DFT results

pristine Ru(0001), reaction [CHO2]* + Ru(tmm)(CO)3 → [CHO2]Ru(tmm)(CO)2* + CO (Ru(tmm)(CO)3 = tricarbonyl(trimethylenemethane)ruthenium) at a full inhibitor layer of HCOOH (bound by HCOOH → CHO2* + ½ H2; 7.6 per nm²), less one molecule per cell,, cell footprint 1.57 nm², gas pressure set to 10 Pa by transition-state theory on optB88-vdW//r2SCAN+rVV10 (remark: not checked against measurements; from a constrained structure, not a true saddle; with estimated vibrations) => log10[k(250 °C)/s⁻¹] for the adsorbed precursor state reacting -12.0
a-Al₂O₃ with a surface OH coverage of 7.2 per nm², reaction MoF6 → MoF5* + F* at a full inhibitor layer of ethanol (bound by EtOH + OH* → C2H5O* + H2O; 5.4 per nm²), less one molecule per cell,, cell footprint 1.11 nm², gas pressure set to 10 Pa by transition-state theory on optB88-vdW//r2SCAN+rVV10 (remark: not checked against measurements; one patch of a glass that a learned potential made; the slab has a lower form; with estimated vibrations) => log10[k(400 °C)/s⁻¹] for the adsorbed precursor state reacting 2.0
amorphous HfO2 with 6.7 OH per nm², reaction O-H* + HfCp2Cl2 → O-Hf(C5H5)2Cl* + HCl (HfCp2Cl2 = dichlorobis(cyclopentadienyl)hafnium) at a full inhibitor layer of butanethiol (bound by BuSH + OH* → C4H9S* + H2O; 3.3 per nm²), 1.19 nm² cell, gas at 10 Pa by transition-state theory on optB88-vdW//r2SCAN+rVV10 (remark: not checked against measurements; from a constrained structure, not a true saddle; one patch of a glass that a learned potential made; the products lie above the transition state; the top may be a constrained point on the way into the layer; with estimated vibrations) => log10[k(250 °C)/s⁻¹] for the adsorbed precursor state reacting -4.7
amorphous SiO2 with 4.1 OH per nm², reaction O-H* + TaCl5 → O-TaCl4* + HCl at a full inhibitor layer of (dimethylamino)trimethylsilane (bound by SiMe3(NMe2) + H* → SiC3H9* + C2H7N; 2.8 per nm²), 1.45 nm² cell, gas at 10 Pa by transition-state theory on ωB97M-V//r2SCAN+rVV10 (remark: not checked against measurements; one patch of a glass that a learned potential made; the slab has a lower form; with estimated vibrations) => log10[k(400 °C)/s⁻¹] for the adsorbed precursor state reacting 0.4
bare W(110), reaction [CH3S]* + HfCp(NMe2)3 → NMe2* + [CH3S]Hf(C5H5)(NMe2)2 (HfCp(NMe2)3 = (cyclopentadienyl)tris(dimethylamido)hafnium) at a full inhibitor layer of methanethiol (bound by MeSH → CH3S* + ½ H2; 8.1 per nm²), less one molecule per cell,, 1.48 nm² cell, gas at 10 Pa by transition-state theory on optB88-vdW//r2SCAN+rVV10 (remark: not checked against measurements; from a constrained structure, not a true saddle; the reference layer relaxed to a lower form; with estimated vibrations) => log10[k(250 °C)/s⁻¹] for the adsorbed precursor state reacting -43.7
a-Si₃N₄ with 4.3 NH₂/nm² and 4.3 NH/nm², reaction RuO4 → RuO4* (in which the surface's Si-N bond parts) at a full inhibitor layer of benzenethiol (bound by PhSH + NH2* → C6H5S* + NH3; 3.4 per nm²), cell footprint 1.16 nm², gas pressure set to 10 Pa by transition-state theory on HSE06-D3(BJ)//r2SCAN+rVV10 (remark: not checked against measurements; from a constrained structure, not a true saddle; its edge-sharing tetrahedra may be unusually reactive; one patch of a glass that a learned potential made; the slab has a lower form; with estimated vibrations) => log10[k(250 °C)/s⁻¹] for the adsorbed precursor state reacting -10.9
pristine Co(0001), reaction [C6H17N2Si]* + Hf(NMe2)4 → NMe2* + [C6H17N2Si]Hf(NMe2)3* (Hf(NMe2)4 = tetrakis(dimethylamido)hafnium) at a full inhibitor layer of bis(dimethylamino)dimethylsilane (bound by SiMe2(NMe2)2 → SiC6H17N2* + ½ H2; 0.7 per nm²), cell footprint 1.47 nm², gas pressure set to 10 Pa by transition-state theory on optB88-vdW//r2SCAN+rVV10 (remark: not checked against measurements; from a constrained structure, not a true saddle; with estimated vibrations) => log10[k(250 °C)/s⁻¹] for the adsorbed precursor state reacting -13.5
clean TiN (100) facet, reaction MoO2Cl2 → MoO2Cl* + Cl* at a full inhibitor layer of butyltrihydroxysilane (bound by Si(nBu)(OH)3 → SiC4H11O3* + ½ H2; 5.6 per nm²), less one molecule per cell,, cell footprint 1.78 nm², gas pressure set to 10 Pa by transition-state theory on rev-vdW-DF2//r2SCAN+rVV10 (remark: not checked against measurements; from a constrained structure, not a true saddle; with estimated vibrations) => log10[k(400 °C)/s⁻¹] for the adsorbed precursor state reacting 5.5